Calculated properties

Formula & Case & Functional & Remark & Result \\
\hline
an adatom of Bi on free-standing monolayer 1T-PtSe2 & - & dielectric-dependent range-separated hybrid r2SCAN & such values missed their lab check & donor level (+/0) above E$_v$ 0.77 eV; donor level (+/0) below E$_c$ 1.70 eV; ε(+1/0) − E$_{vac}$ -5.67 eV; acceptor level (0/-) above E$_v$ 1.50 eV; acceptor level (0/-) below E$_c$ 0.97 eV; ε(0/-1) − E$_{vac}$ -4.94 eV \\
Ga$_2$O$_3$ with an amorphous structure & O atom (bonded to 4 Ga; 3.22 Å from the defect) at an O vacancy (charge 0; the missing O was bonded to 3 Ga; nearest metals Ga at 1.6 Å, Ga at 1.6 Å, Ga at 1.9 Å, Ga at 3.4 Å and Ga at 3.5 Å) & HSE06 on r2SCAN geometries & such values missed their lab check; a learned potential made the glass & ¹⁷O C_Q 2.31 MHz \\
zinc(II) oxide & Sn$_{Zn}$ defect, lowest-energy configuration for each charge state & HSEsol & not checked against measurements & lowest of the three principal elastic dipole components, charge +2, Fermi level pinned to the VBM (positive = lattice dilation) 8.8 eV; elastic dipole tensor, middle principal component, q = +2, E$_F$ at VBM, positive if the defect expands the lattice 12.9 eV; P$_{max}$(q = +2, E$_F$ = E$_{VBM}$), largest eigenvalue of the elastic dipole tensor (positive = expansion) 12.9 eV \\
Sn–Sb pair (neutral atoms, isolated) & lowest electronic state found, unrestricted calculation & scalar-relativistic LDA & unlike r2SCAN's & net number of unpaired spins at a separation of 0.8 Å 1 \\